Q: What does DFT-PBE give for Ta3Mn2C in P4132, no. 213?
A: The cell parameter a is 7.000 Å.

Task: estimate the DFT (LDA) result for ordered TaW0.5Mo0.5P2 in P3m1, no. 156.
Answer: density of states N(E) averaged over approximately E_F ± 0.2 eV 0.430 states/eV per atom

Q: What does PBE0@PBE give for a nanosheet of InGa5Te6 (in-plane ε_xx = ε_yy = -2.4%)?
A: The ionization potential (IP) is 5.5 eV.

Q: What does DFT-PBEsol give for RbScRu2O6 in I-42m, no. 121?
A: The heat of formation is -1.6 eV per atom.